DFT results

| formula | space group | case | method | maximum distance from Hf to its first-shell neighbors [angstrom] | out-of-plane strain normal to (010) [%] |
|---|---|---|---|---|---|
| monoclinic Hf3C2N | C2/m | ε_biax = +2.25% in the (010) plane | DFT-r2SCAN | 2.363 | -0.967 |